Computed values

With DFT (PBEsol), we obtain for Cs2ZnSnSe4 [I-42m] an effective mass of electrons of 0.50 m_0.
With DFT (PBEsol), we obtain for ordered Sn0.5Ge0.5N [Ima2] an effective mass of electrons of 0.26 m_0.
Calculations on Cs2In2As2O [C2/m] with DFT (PBEsol) yield an effective mass of electrons of 0.16 m_0.
With N12, we obtain for MgAgCl3 [P-31m] an effective mass of electrons of 0.49 m_0.